Simulation summary

Formula; Symmetry; System; Theory; Remark; Result
Hf2NbCN2; I4mm; Ta substituting for Hf (next to 4 C and 2 N), 1 in 10; TM; doubtful: it includes the strain energy of another functional's geometry; substitution energy 0.94 eV
Pd3Zr3Mg2; P63/mcm; neutral vacant palladium site, 32-atom cell, from the pure elements; SG4; doubtful: it includes the strain energy of another functional's geometry; formation energy 2.64 eV